Calculated properties

a-InZnO (In:Zn = 1:5), Zn atom (bonded to 4 O at 1.95 to 2.02 Å), pristine structure from quench run 3; HSE06 on r2SCAN geometries (remark: such values missed their lab check; a learned potential made the glass); ⁶⁷Zn NQCC (C_Q): 12.6 MHz
a-GaZnO (Ga:Zn = 1:5), Zn atom (bonded to 4 O; 3.69 Å from the defect) at an O vacancy (charge 0; the missing O was bonded to 2 Ga and 1 Zn; nearest metals Ga at 1.5 Å, Ga at 1.5 Å, Zn at 2.1 Å, Zn at 3.0 Å and Zn at 3.4 Å); r²SCAN (remark: such values missed their lab check; a learned potential made the glass); ⁶⁷Zn NQCC (C_Q): 26.1 MHz; quadrupole asymmetry parameter η: 0.76
amorphous Ga-Zn oxide (Ga:Zn = 1:2), Zn atom (bonded to 4 O; 3.58 Å from the defect) at interstitial H (charge -1; as H on metal; nearest metals Zn at 1.6 Å, Ga at 2.9 Å, Zn at 3.0 Å, Zn at 3.2 Å and Ga at 3.4 Å); LAK on r2SCAN geometries (remark: such values missed their lab check; a learned potential made the glass; usually not the lowest form at this charge); ⁶⁷Zn NQCC (C_Q): -21.9 MHz
In-Ga-Zn oxide (amorphous, 1:3:6 metal atomic ratio), Zn atom (bonded to 4 O; 2.00 Å from the defect) at an O vacancy (charge +2; the missing O was bonded to 1 In and 3 Zn; nearest metals Zn at 2.0 Å, Zn at 2.0 Å, In at 2.4 Å, Zn at 2.5 Å and Zn at 2.9 Å); HSE06 on r2SCAN geometries (remark: such values missed their lab check; a learned potential made the glass); ⁶⁷Zn NQCC (C_Q): -21.0 MHz
a-InZnO (In:Zn = 1:1), Zn atom (with a share of the trapped electrons; neighbours O at 1.87, 1.94 and 2.05 Å; nearest metal In at 2.71 Å; 2.23 Å from the defect) at an O vacancy (charge 0; the missing O was bonded to 1 In and 3 Zn; nearest metals In at 1.5 Å, Zn at 1.9 Å, Zn at 2.2 Å, Zn at 2.9 Å and Zn at 3.3 Å); LAK on r2SCAN geometries (remark: such values missed their lab check; a learned potential made the glass); ⁶⁷Zn NQCC (C_Q): -29.9 MHz; quadrupole asymmetry parameter η: 0.53
amorphous Ga-Zn oxide (Ga:Zn = 1:1), Zn atom (bonded to 4 O; 3.41 Å from the defect) at an O vacancy holding two H (charge 0; as two H on metals; the missing O was bonded to 2 Ga and 1 Zn; nearest metals Ga at 1.8 Å, Ga at 2.1 Å, Zn at 2.1 Å, Ga at 3.5 Å and Zn at 3.7 Å); r²SCAN (remark: such values missed their lab check; a learned potential made the glass); ⁶⁷Zn NQCC (C_Q): 16.2 MHz; quadrupole asymmetry parameter η: 0.07
amorphous In-Zn oxide (In:Zn = 1:2), Zn atom (bonded to 4 O; 3.94 Å from the defect) at an O vacancy with one H 2.4 Å away (charge -1; as H on metal; the missing O was bonded to 2 In and 2 Zn; the metals nearest to the vacant site are In at 1.8 Å, Zn at 2.2 Å, In at 2.4 Å, Zn at 2.4 Å and Zn at 3.5 Å); r²SCAN (remark: such values missed their lab check; a learned potential made the glass; it may ionize in a larger cell; metals trap two of the electrons, and in HSE06 such forms are almost never as stable as charge +1); ⁶⁷Zn NQCC (C_Q): -11.4 MHz; quadrupole asymmetry parameter η: 0.53
a-GaZnO (Ga:Zn = 2:1), Zn atom (bonded to 5 O; 3.75 Å from the defect) at an O vacancy (charge +2; the missing O was bonded to 3 Ga and 1 Zn; nearest metals Ga at 2.4 Å, Ga at 2.4 Å, Ga at 2.5 Å, Zn at 2.7 Å and Zn at 3.0 Å); LAK on r2SCAN geometries (remark: such values missed their lab check; a learned potential made the glass; includes a lasting rearrangement of the glass; the sign means little, as η is near 1); ⁶⁷Zn NQCC (C_Q): -24.3 MHz
a-InZnO (In:Zn = 1:3), Zn atom (neighbours O at 1.93, 1.99 and 1.99 Å; H at 1.66 Å; nearest metal Zn at 2.82 Å; 1.66 Å from the defect) at an O vacancy holding one H (charge -1; as H on metal; the missing O was bonded to 1 In and 3 Zn; nearest metals In at 1.5 Å, Zn at 1.8 Å, Zn at 1.9 Å, Zn at 2.2 Å and In at 3.3 Å); HSE06 on r2SCAN geometries (remark: such values missed their lab check; a learned potential made the glass; it may ionize in a larger cell; metals trap two of the electrons, and in HSE06 such forms are almost never as stable as charge +1; the sign means little, as η is near 1); ⁶⁷Zn NQCC (C_Q): -19.9 MHz; quadrupole asymmetry parameter η: 0.89
In-Ga-Zn oxide (amorphous, 2:3:1 metal atomic ratio), Zn atom (with a share of the trapped electrons; neighbours O at 1.95, 1.96 and 2.34 Å; nearest metal In at 2.53 Å; 0.93 Å from the defect) at an O vacancy with one H 2.9 Å away (charge -1; as H on metal; the missing O was bonded to 2 In and 2 Ga; the metals nearest to the vacant site are Zn at 0.9 Å, In at 2.2 Å, In at 2.4 Å, Ga at 2.6 Å and Zn at 3.4 Å); HSE06 on r2SCAN geometries (remark: such values missed their lab check; a learned potential made the glass; metals trap two of the electrons, and in HSE06 such forms are almost never as stable as charge +1; the sign means little, as η is near 1); ⁶⁷Zn NQCC (C_Q): -33.1 MHz; quadrupole asymmetry parameter η: 0.95
In-Ga-Zn oxide (amorphous, 2:1:3 metal atomic ratio), Zn atom (bonded to 4 O; 3.60 Å from the defect) at an O vacancy (charge +2; the missing O was bonded to 1 Ga and 3 Zn; nearest metals Zn at 2.2 Å, Ga at 2.2 Å, Zn at 2.2 Å, Zn at 2.6 Å and Ga at 3.2 Å); r²SCAN (remark: such values missed their lab check; a learned potential made the glass; includes a lasting rearrangement of the glass); ⁶⁷Zn NQCC (C_Q): 17.1 MHz; quadrupole asymmetry parameter η: 0.86